ordered Mg₀.₇₅Zn₀.₂₅Se (#215), substitutional Te impurity at the Se site, 12.5% Te; DD-r²SCANH; calculated largest energy gap near the Fermi level 3.561 eV; calculated highest occupied to lowest unoccupied eigenvalue gap 3.561 eV
TeO2 (C2/c), Sc substituting for Te, 1 in 8; HSE06; calculated largest energy gap near the Fermi level 3.537 eV; calculated highest occupied to lowest unoccupied eigenvalue gap 0.000 eV [experiment: undoped TeO2 (P41212): optical gap = 3.5 eV]
CsLaIn2Br6 (R3), neutral Br vacancy (2-fold site), 30-atom cell; HSE06; calculated largest energy gap near the Fermi level 1.870 eV; calculated highest occupied to lowest unoccupied eigenvalue gap 0.964 eV; M_tot per cell 1 μB; max. atomic spin moment m_s 0.157 μB
MgMn₂SnO₆ (#146), neutral antisite Sn on the Mn sublattice (site 1 of 2), 40-atom cell; r²SCAN; calculated largest energy gap near the Fermi level 0.877 eV; calculated highest occupied to lowest unoccupied eigenvalue gap 0.383 eV
LaCuS₂ (#14), substitutional Te impurity at the S site (3-fold site), 1 in 16; r²SCAN; calculated largest energy gap near the Fermi level 1.371 eV; calculated highest occupied to lowest unoccupied eigenvalue gap 1.371 eV
BaAg₂TiF₈ (#10), neutral F vacancy (1-fold site), 36-atom cell; HSE06; calculated largest energy gap near the Fermi level 2.124 eV; calculated highest occupied to lowest unoccupied eigenvalue gap 1.629 eV; M_tot per cell 1 μB; max. atomic spin moment m_s 0.769 μB
AgPb₂ClBr₄ (#12), substitutional Bi impurity at the Pb site, 1 in 6; HSE06; calculated largest energy gap near the Fermi level 1.696 eV; calculated highest occupied to lowest unoccupied eigenvalue gap 1.696 eV; M_tot per cell 1 μB; max. atomic spin moment m_s 0.468 μB
LiCa₂AgCl₆ (#146); HSE06; calculated largest energy gap near the Fermi level 5.360 eV; calculated highest occupied to lowest unoccupied eigenvalue gap 5.360 eV